Task: estimate the DFT (r2SCAN) result for intermetallic HfPd4AuZn2 (R-3m).
Answer: calculated energy band gap 0.00 eV